HSEsol predicts that cubic WPd12 intermetallic (Im-3) has a D(E) averaged from about 0.4 eV below to about 0.4 eV above E_F of 0.727 states/eV per atom. hybrid DFT (HSE06) gives Al substituting for Ga (next to 4 Cu, 9 Ga and 1 Sc) in ScCu5Ga7 (Cm) (1 in 14) a D(E) averaged from about 0.4 eV below to about 0.4 eV above E_F of 0.217 states/eV per atom. DFT (r2SCAN) gives a Pt substitutional on Ni in cubic titanium nickel oxide Ti4Ni2O (Fd-3m) (1 in 8) a D(E) averaged from about 0.4 eV below to about 0.4 eV above E_F of 0.800 states/eV per atom, a spin polarization around the Fermi energy of 15.03 %, a total spin magnetic moment of the cell of 7.142 μ_B and a largest local magnetic moment (spin contribution) of 0.393 μ_B. vdW-DF3-opt1 predicts that a Bi substitutional on Zr (8-fold site) in Mn5Si3-type Zr5Si3 (P6_3/mcm) (5% Bi) has a D(E) averaged from about 0.4 eV below to about 0.4 eV above E_F of 0.595 states/eV per atom. DFT (r2SCAN) predicts that a Zn substitutional on Au in orthorhombic Ba2AuCu intermetallic (Pmc2_1) (1 in 8) has a D(E) averaged from about 0.4 eV below to about 0.4 eV above E_F of 0.668 states/eV per atom. HSE12s predicts that SrIn5 (F-43m) has a D(E) averaged from about 0.4 eV below to about 0.4 eV above E_F of 0.494 states/eV per atom. DFT (PBEsol) predicts that hexagonal LaNi3Cu2 intermetallic (P6/mmm) has a D(E) averaged from about 0.4 eV below to about 0.4 eV above E_F of 0.685 states/eV per atom. DFT (r2SCAN) gives a neutral N vacancy (site 2 of 4) in rhombohedral Hf3Zr2CN4 (R3m) (30-atom cell) a D(E) averaged from about 0.4 eV below to about 0.4 eV above E_F of 0.282 states/eV per atom. v2-sregTM gives a neutral Ga-on-Zn antisite in YZnGa2 (P4/mmm) (32-atom cell) a D(E) averaged from about 0.4 eV below to about 0.4 eV above E_F of 0.335 states/eV per atom. r2SCAN+SOC predicts that Hf substituting for La (8-fold site) in La4CuO7 (C2/m) (12.5% Hf) has a D(E) averaged from about 0.4 eV below to about 0.4 eV above E_F of 0.100 states/eV per atom. hybrid DFT (HSE06) predicts that Sn substituting for As in Sr5Si2As (Fmmm) (1 in 4) has a D(E) averaged from about 0.4 eV below to about 0.4 eV above E_F of 0.245 states/eV per atom. hybrid DFT (HSE06) gives trigonal magnesium lanthanum nickel phosphide MgLaNi2P2 (P-3m1) a D(E) averaged from about 0.4 eV below to about 0.4 eV above E_F of 0.319 states/eV per atom.